{"formula": "GeSe (amorphous)", "case": "reaction Ge-Ge + H2S → Ge-SH + H-Ge of one molecule with one Ge-Ge bond, FS, typical 2.72 Å Ge–Ge bond with attacked Ge (2 Se, 1 Ge) and leaving Ge (2 Se, 2 Ge, angles to the bond 114°, 115°, 127°)", "xc": "r²SCAN+rVV10", "remark": "a learned potential made the glass; other bonds change too", "net Bader charge of the germanium atom under attack [e]": 0.77, "Bader effective charge of the departing Ge atom [e]": 0.78, "QTAIM charge of the molecule's S atom [e]": -0.54, "QTAIM charge of the transferred H atom [e]": -0.33}